We ran PBEsol on HSE06 geometries on the v_O-Lu_Hf complex in monoclinic hafnia (defect charge 0, S = 1/2, O position (3 × Hf, d_avg = 2.08 Å), ~C1 point symmetry) and found that its sum of Hf atomic spin populations is 0.51 electrons, its sum of Lu atomic spin populations is 0.15 electrons and its sum of O atomic spin populations is 0.34 electrons.